Simulation summary

compound; space group; case; functional; result
NbMo₂Se₆; Cm, No. 8; -; r²SCAN+D3(BJ); theoretical band gap 0.00 eV
Mn2RuSn; F-43m; (110) surface, 6.4 Å film; PBEsol; "avg. NN distance rNN 2.550 Å; slab thickness d between the centres of the outermost atoms 5.181 Å; closest atom–atom distance 2.435 Å"
Pb3CdSnTe5; Cm; Ag substituting for Pb (site 2 of 3), 1 in 9; PBEsol; substitution energy 1.11 eV
ordered Ba₀.₅Sr₀.₅SeO₄; R3̄, No. 148; -; HSE06; "unit-cell parameter a 5.359 Å; length of lattice vector c 23.35 Å"